Simulation summary

Zn<sub>2</sub>Cd<sub>2</sub>MgTe<sub>5</sub> (space group Cm)
functional: PBE0
computed max. energy gap near E<sub>F</sub>: 2.437 eV
computed HOMO-LUMO gap: 2.437 eV